- BiLi7S2 (I41md, No. 109): GGA-PBE V/N 17.1 Å³/atom
- MnV4B2P (I4/mcm, No. 140): r²SCAN V/N 10.5 Å³/atom
- BeRu (Pm-3m, No. 221): r²SCAN V/N 10.6 Å³/atom
- TiCa2GeO6 (R3, No. 146): HSE V/N 11.8 Å³/atom
- Zr3N3SF (Cmcm, No. 63): r²SCAN V/N 15.2 Å³/atom
- Ga2Co7Nb4Ge2 (Fmm2, No. 42): r²SCAN V/N 13.4 Å³/atom
- Te2Cl (Pnma, No. 62): HSEsol V/N 30.9 Å³/atom
- CrMnRbSe2 (P3m1, No. 156): r²SCAN V/N 25.9 Å³/atom